DFT results

| compound | space group | functional | result |
|---|---|---|---|
| scheelite-type lanthanum arsenate | - | DFT-r2SCAN | in-plane (ab) hole effective mass 6.2 m₀; hole eff. mass (c direction) 7.1 m₀ |
| Li₂YSbS₄ | No. 74 | DFT-r2SCAN | hole eff. mass (c direction) 0.27 m₀; b-axis hole mass mh,b 0.58 m₀; mh* (∥ a) 1.1 m₀ |
| BaSr₂Sn₃O₉ | No. 5 | DFT-r2SCAN | mh* at 2° from [101̄] 1.6 m₀; b-axis hole mass mh,b 1.9 m₀; mh* at 17° from [101] 2.6 m₀ |
| LiPbGaF6 | P312 | DFT-r2SCAN | in-plane (ab) hole effective mass 1.5 m₀; hole eff. mass (c direction) 0.85 m₀ |
| RbPCl₆ | No. 15 | r2SCAN+rVV10 | hole mass 16° off the ab-plane normal 2.2 m₀; mh* (16° from a) 6.8 m₀; b-axis hole mass mh,b 7.5 m₀ |
| TlBaNpS4 | I4mm | r2SCAN+rVV10 | in-plane (ab) hole effective mass 3.1 m₀; hole eff. mass (c direction) 19 m₀ |
| C₂₂H₃₄Cu₂I₂O₄S₄ | No. 12 | r2SCAN+rVV10 | effective hole mass along a direction tilted 2° from the c axis 14 m₀; hole effective mass at 2 degrees from the direction perpendicular to the bc plane 47 m₀ |
| C₂₈H₁₈Cl₆ | No. 2 | r2SCAN+rVV10 | mh* at 3° from [011̄] 1.7 m₀; mh* (15° from a) 29 m₀ |